Tc3SnCu3CaO12 [Pmmn] by r2SCAN+U -> net magnetization μ₀M with unconstrained spin directions 0.06 T, net magnetic moment per magnetic atom with unconstrained spin directions 0.17 μB
ZnHgLi2I4 [I-42m] by r2SCAN -> volume 36.4 Å³ per atom